DFT results

HISS predicts that the (100) TlSe-type In0.5Ga0.5Te surface (4.1-Å-thick slab) has a calculated smallest direct gap of 1.038 eV.
DFT-r2SCAN predicts that a neutral germanium interstitial in Ti4GeC2P (P-6m2) (32-atom supercell) has a density of states within about 0.4 eV of the Fermi level of 0.408 states/eV per atom.
r2SCAN+rVV10 predicts that substitutional zinc on the tin site in Ti2Sn (P6_3/mmc) (1 in every 12 substituted) (remark: doubtful) has a substitution energy of 0.77 eV.
DFT (LDA) predicts that substitutional bromine on the selenium site (site 1 of 4) in KSb2Se4 (P-1) (1 in every 16 substituted) (remark: doubtful: it includes the strain energy of another functional's geometry) has a substitution energy of -0.48 eV.